Simulation summary

Task: estimate the MS0 result for SnGeSi10 (P3m1).
Answer: CBM effective mass 0.28 m₀